Calculated properties

Crystal & Case & Method & Remark & Isotropic ²⁵Mg hyperfine coupling a [MHz] & Axial ²⁵Mg hyperfine coupling b (A∥ = a + 2b) [MHz] \\
\hline
MgO & lithium at the magnesium position complexed with gallium at the magnesium position, charge -1, spin 1/2, about C2v symmetry, nucleus: Mg with 6 O at 2.07 to 2.14 Å, 4.09 Å from the atom with the most spin, mean of 2 alike & PBEsol on HSE06 geometries & this charge is never the stable one; the isotropic part lacks core polarization & -8.44 & -0.25 \\